{"compound": "tetragonal TiNbCN", "space_group": "P4mm, no. 99", "method": "MACE-MPA-0 (machine-learned potential)", "bulk modulus [GPa]": 287}
{"compound": "tetragonal Ru4Zn2GaGe", "space_group": "P4/mmm, no. 123", "method": "SevenNet-l3i5 (machine-learned potential)", "bulk modulus [GPa]": 188}
{"compound": "Na2HfTeO6", "space_group": "R-3", "method": "PBEsol", "bulk modulus [GPa]": 140}
{"compound": "orthorhombic W2Nb2CN3", "space_group": "Amm2, no. 38", "method": "PBEsol", "bulk modulus [GPa]": 374}
{"compound": "tetragonal ScNi2Ge2", "space_group": "I4/mmm, no. 139", "method": "PBEsol", "bulk modulus [GPa]": 136}
{"compound": "hexagonal YCuIn", "space_group": "P63/mmc, no. 194", "method": "PBEsol", "bulk modulus [GPa]": 79}
{"compound": "orthorhombic TiSi2C3", "space_group": "Imm2, no. 44", "method": "SevenNet-0 (machine-learned potential)", "bulk modulus [GPa]": 201}
{"compound": "monoclinic Mg2VO4", "space_group": "C2/m, no. 12", "method": "PBEsol", "bulk modulus [GPa]": 143}
{"compound": "cubic ScCo2Pb", "space_group": "Fm-3m, no. 225", "method": "HSE03", "remark": "doubtful", "bulk modulus [GPa]": 84}
{"compound": "Sb2S2Se", "space_group": "R-3m", "method": "rev-vdW-DF2", "bulk modulus [GPa]": 37}
{"compound": "tetragonal Zr2N2O", "space_group": "I4/mmm, no. 139", "method": "PBEsol", "bulk modulus [GPa]": 156}
{"compound": "SnHf2SiO8", "space_group": "Immm", "method": "PBEsol", "bulk modulus [GPa]": 225}
{"compound": "tetragonal CaAg2GaGe", "space_group": "I4mm, no. 107", "method": "MACE-MPA-0 (machine-learned potential)", "bulk modulus [GPa]": 55}
{"compound": "BeZnGeSiAs4", "space_group": "I-4", "method": "SevenNet-0 (machine-learned potential)", "bulk modulus [GPa]": 63}
{"compound": "InGa2AlSb4", "space_group": "P-42m", "method": "SevenNet-l3i5 (machine-learned potential)", "bulk modulus [GPa]": 35}
{"compound": "orthorhombic IrPd2Al4", "space_group": "Cmmm, no. 65", "method": "PET-OMat-S (machine-learned potential)", "bulk modulus [GPa]": 144}